Simulation summary

amorphous SiO2 with 4.1 OH per nm², (2,4-dimethylpentadienyl)(ethylcyclopentadienyl)ruthenium adsorbed on a full inhibitor layer of bis(dimethylamino)dimethylsilane (bound by SiMe2(NMe2)2 + H* → SiC4H12N* + C2H7N; 2.1 per nm²), less one molecule per cell,, 1.45 nm² cell by HSE06-D3(BJ)//r2SCAN+rVV10 (remark: not checked against measurements; one patch of a glass that a learned potential made; the reference layer relaxed to a lower form; the slab has a lower form) => molecular E_ads, negative for exothermic adsorption -0.96 eV